Crystal & Case & Method & Remark & Kinetic energy of the projectile (at 453.1 fs) [eV] \\
\hline
initially bare Si(100), with buckled dimers (p(2×2)), after adding 13.5 F per nm² & one impact of a neutral 50 eV Ar atom, incident at 30° from the normal, on a line that passes 1.53 Å from F 1.0 Å above the top and 1.74 Å from F 0.9 Å above the top, slab at 0 K, depths below the host's highest atom, negative above it & r2SCAN molecular dynamics & one trajectory, not a mean & 0.66 \\